Simulation summary

PET-OMat-S (machine-learned potential) run on NaLiNb2S4 [P-3m1] finished: minimum optical phonon frequency ω_min at the Γ point (imaginary modes negative) = 54.09 1/cm
DFT-PBEsol run on VW7 [P4/mmm] finished: minimum optical phonon frequency ω_min at the Γ point (imaginary modes negative) = 130.6 1/cm
SevenNet-l3i5 (machine-learned potential) run on trigonal Ta3Mn5Co3Zn [P3m1, #156] finished: minimum optical phonon frequency ω_min at the Γ point (imaginary modes negative) = 65.57 1/cm
PET-OMat-S (machine-learned potential) run on Ru3Rh2NiAl2 [P4/mmm] finished: minimum optical phonon frequency ω_min at the Γ point (imaginary modes negative) = 85.58 1/cm